r2SCAN+rVV10 gives Cs2FeCl4 in Pnma (remark: the magnetic order is undecided) a maximum local magnetic moment of 3.37 Bohr magnetons, a saturation magnetization of 0.00 T and a FM stabilisation energy against the most favourable competing order of -1 meV per magnetic atom. GGA-PBE gives HgTi4TaF4 in R3m (compare: mixture) an equilibrium volume V_0 (GGA-PBE) of 17.42 A^3/atom and a GGA-PBE formation energy E_form of -1.767 eV per atom.